First-principles data

a Ga vacancy near the interface of amorphous Al2O3 on amorphous InGa3Zn2O8, 2.2 Å into the amorphous InGa3Zn2O8 from interface 1 by r2SCAN meta-GGA (remark: one site in one model; the glass itself may hold the carrier; the defect moves or rebonds away from this site; includes a wider rearrangement of the stack; the same calculation in HSE06 missed its lab check) → E(-1/-3) − E_V, with E_V of amorphous InGa3Zn2O8 0.76 eV